Calculated properties

Crystal	Space group	Method	Result
ordered WSeS0.5Te0.5	Cm, No. 8	r2SCAN+rVV10	Γ-point frequency of the computational cell's topmost phonon branch 404.2 cm-1; E_mix (ref. W2S3Te and W2Se3Te, both Imm2) 8.111 meV/atom
Ba2HgS2Br2	C2/m, No. 12	HSE	Γ-point frequency of the computational cell's topmost phonon branch 371.3 cm-1
RbCuZnSe2	Cmme, No. 67	r²SCAN	Γ-point frequency of the computational cell's topmost phonon branch 307.6 cm-1
tellurium(IV) oxide	Pmc21, No. 26	SevenNet-0+D3(BJ) (machine-learned potential)	Γ-point frequency of the computational cell's topmost phonon branch 715.6 cm-1